DFT results

* Au3 Cu1 (Pmmn), (001)-plane biaxial strain: +1.6%, cell clamped out of plane: EAM (force field) E_strain 8.974 meV atom⁻¹, mean in-plane stress (negative in compression) 5.558 GPa